In experiments on SiC (phase not stated), the bulk modulus is 230.2 GPa (Birch-Murnaghan fit to 68.4 GPa with K0' = 4, diamond anvil cell compression). We ran r2SCAN on 14H-silicon carbide and found that its bulk modulus is 228 GPa.

We ran r2SCAN on SrPd9Ga3 [C2/m] and found that its formation energy is -0.56 eV per atom.

When C7H4AgBrO3 [P2_1/c] is calculated with r²SCAN+rVV10, the shear modulus is 9.2 GPa, the Young's modulus is 23.8 GPa, the Poisson ratio is 0.30, the density is 2.96 g/cm³, the hydrostatic bulk modulus is 15.5 GPa and the universal anisotropy index is 3.2.

We ran r²SCAN+rVV10 shifted to the HSE06 gap on Fr4O5At [I4] and found that its refractive index at 589 nm (across c) is 2.22 and its refractive index at 589 nm (along c) is 1.81.

When CaPdNpSe3 [P21/m] is calculated with r2SCAN, the plasma frequency is 1.48 eV, the rms Fermi velocity is 3.04 ×10⁵ m/s, the resistivity times mean free path is 86.8 ×10⁻¹⁶ Ω m², the lowest plasma frequency is 0.30 eV, the highest plasma frequency is 2.48 eV and the resistivity times mean free path along best axis is 33.5 ×10⁻¹⁶ Ω m².

We ran r²SCAN shifted to the HSE06 gap on Tb3GaO6 [Cmc2_1] and found that its refractive index at 589 nm (along a) is 1.94, its refractive index at 589 nm (along b) is 1.94 and its refractive index at 589 nm (along c) is 1.97.

We ran r2SCAN on Sr4Mg3Ga [P4/mmm] and found that its reflectance (450 nm) is 57 %, its reflectance (550 nm) is 64 %, its reflectance (633 nm) is 56 % and its reflectance (650 nm) is 55 %.

When KTl2Co2F7 [C2] is calculated with r²SCAN+U, the largest spin moment within a sphere is 2.62 μB and the best other order less best altermagnet is -31 meV per magnetic atom.

We ran r²SCAN+rVV10 on C9H12N2O5 [P2_1] and found that its electron mass (along b) is 12 m_e, its electron mass (at 17° from the normal to the bc plane) is 19 m_e and its electron mass (at 17° from c) is 31 m_e.

When CaPbMn2F8 [Cmmm] is calculated with r²SCAN+U, the volume is 15.5 Å³ per atom.

We ran r2SCAN on CaCu3Sn2 [C2/m] and found that its interband ε2 (0.5 eV) is 65, its interband ε2 (0.75 eV) is 32, its interband ε2 (1 eV) is 23, its interband ε2 (1.25 eV) is 18, its interband ε2 (1.5 eV) is 17 and its interband ε2 (2 eV) is 12.

We ran r2SCAN on SrPd2InSn [P2_1/m] and found that its mean Bader basin volume (Sr) is 19.8 Å³, its mean Bader basin volume (Pd) is 24.8 Å³, its mean Bader basin volume (In) is 23.5 Å³ and its mean Bader basin volume (Sn) is 24.0 Å³.

When AgHg4F10 [C2/m] is calculated with r2SCAN, the sizes of spin moments (with spin-orbit coupling, Ag) is 0.54 μB.

When Bi2MnBr8 [C2/m] is calculated with HSE06, the sizes of the largest moments within atomic spheres (Mn) is 4.56 μB.

When cubic Laves phase LuFe2 is calculated with r2SCAN, the states at the Fermi level is 1.01 per eV per atom.

We ran r²SCAN+rVV10 on Ru2TeSe3 [Pm] (remark: metallic, and in good metals electrons carry most of the heat) and found that its bulk over shear modulus is 1.59, its longitudinal sound speed is 3.45 km/s, its transverse sound speed is 2.02 km/s, its mean sound speed is 2.24 km/s, its Debye temperature is 241 K and its minimum lattice thermal conductivity is 0.55 W/(m K).

When GdAg2InO4 [P-3m1] is calculated with r2SCAN, the energy above hull is 37 meV/atom, the cohesive energy is 4.72 eV/atom and the density is 7.15 g/cm³.

We ran r²SCAN+rVV10 on SbP2 [C2/m] and found that its plasma frequency is 3.66 eV, its rms Fermi velocity is 11.9 ×10⁵ m/s, its resistivity times mean free path is 44.4 ×10⁻¹⁶ Ω m², its lowest plasma frequency is 0.37 eV, its highest plasma frequency is 6.31 eV and its resistivity times mean free path along best axis is 15.0 ×10⁻¹⁶ Ω m².

When ZrTiAsP [P63mc] is calculated with r2SCAN, the mean Bader charge (Zr) is 1.67 e, the mean Bader charge (Ti) is 1.49 e, the mean Bader charge (As) is -1.39 e and the mean Bader charge (P) is -1.77 e.

When YFeC2 [Cc] is calculated with r2SCAN, the states at the Fermi level per eV per atom of its element (Y 4d) is 0.074, the states at the Fermi level per eV per atom of its element (Fe 3d) is 0.27 and the states at the Fermi level per eV per atom of its element (C 2p) is 0.035.

We ran r²SCAN+rVV10 shifted to the HSE06 gap on RbAgAu2S2 [C2/m] and found that its refractive index at 589 nm (at 10° from c) is 2.46, its refractive index at 589 nm (nearly perpendicular to the bc plane) is 2.64 and its refractive index at 589 nm (along b) is 2.80.

When La3Ga3Al2 [Cmcm] is calculated with r2SCAN, the volume is 25.6 Å³ per atom.

We ran r2SCAN on Ca2Pd3Ga4 [Fmmm] and found that its unscreened plasma energy of free electrons is 4.58 eV, its least unscreened plasma energy over polarisations is 3.24 eV, its lowest plasmon is 12.16 eV, its plasmonic quality −ε1/ε2 at 633 nm is 0.81, its sunlight absorbed by an opaque piece is 31 % and its daylight through a 10 nm film is 30 %.

We ran r²SCAN+rVV10 on Ag2BiTe3 [Cmcm] and found that its band centre from the Fermi level (filled shells, Te 5s) is -11.11 eV, its electrons per atom (filled shells, Te 5p) is 4.5 and its band centre from the Fermi level (filled shells, Te 5p) is -2.70 eV.

When WMoTe3Se [P-6m2] is calculated with r²SCAN+rVV10 shifted to the HSE06 gap, the refractive index at long wavelengths is 3.82, the electronic permittivity is 14.6, the refractive index at 589 nm is 4.57, the birefringence at long wavelengths is 0.788, the birefringence at 589 nm is 1.111 and the onset of direct absorption at 1 per μm is 1.40 eV.

When Cd4TeSe3 [R3m] is calculated with r²SCAN+rVV10 shifted to the HSE06 gap, the computed onset above band gap is 0.19 eV, the onset of direct absorption at 10 per μm is 2.95 eV, the direct absorption at 589 nm is 5.3 per μm and the efficiency of an ideal solar cell 0.5 μm thick by direct absorption is 24.3 %.

When ZrNiZn4 [Pmma] is calculated with r2SCAN, the field gradient Vzz (Zr) is -2.14 ×10²¹ V/m², the field gradient's asymmetry (Zr) is 0.63, the quadrupole coupling size (Zr) is 9.09 MHz, the highest NQR line (Zr) is 2.56 MHz, the field gradient Vzz (Ni) is 3.82 ×10²¹ V/m² and the field gradient's asymmetry (Ni) is 0.54.

When Ag3InF8 [P1] is calculated with r2SCAN, the electrons per atom (filled shells, Ag 4d) is 9.5, the band centre from the valence band top (filled shells, Ag 4d) is -2.05 eV, the electrons per atom (filled shells, In 5s) is 0.4, the band centre from the valence band top (filled shells, In 5s) is -5.89 eV, the electrons per atom (filled shells, In 5p) is 0.5 and the band centre from the valence band top (filled shells, In 5p) is -4.32 eV.

We ran r²SCAN+SOC on RbCaCoH6 [F-43m] and found that its valence split off energy is 0.090 eV, its valence spin splitting is 0.00 meV and its conduction spin splitting is 0.00 meV.

When orthorhombic LuGaO3 is calculated with r2SCAN, the electron mass (along a) is 0.38 m_e, the electron mass (along c) is 0.41 m_e and the electron mass (along b) is 0.44 m_e.

When SrRu2Si2 [I4/mmm] is calculated with r2SCAN, the mean Bader basin volume (Sr) is 17.5 Å³, the mean Bader basin volume (Ru) is 20.8 Å³ and the mean Bader basin volume (Si) is 16.3 Å³.

When Y2ScMg [P4/mmm] is calculated with r2SCAN, the log moment slope with log volume is 1.43 and the hydrostatic bulk modulus is 43.0 GPa.